Calculated properties

| compound | system | theory | remark | result |
|---|---|---|---|---|
| W(110) (clean surface) | Co atom (bonded to 7 C, and to W of the surface) of intact adsorbed CoCp(CO)2, 0.88 nm⁻² coverage | r2SCAN+rVV10 | at best metastable, as a reacted form is lower | smallest bonded Co–C distance 1.92 Å; largest bond length d(Co–C) 2.09 Å; cobalt–tungsten bond distance to the surface 2.60 Å; vertical distance above the highest heavy atom of the adsorbate-free surface 2.2 Å |
| a-InGaZnO4 (6.9 OH/nm²) | Co atom (in a molecule with no bond to the surface; bonded to 7 C) of intact adsorbed CoCp(CO)2, 0.86 nm⁻² coverage | r2SCAN+rVV10 | one small patch, and a learned potential made the glass; the surface is metastable, as it has a lower form | smallest bonded Co–C distance 1.71 Å; largest bond length d(Co–C) 2.10 Å; vertical distance above the highest heavy atom of the adsorbate-free surface 1.6 Å |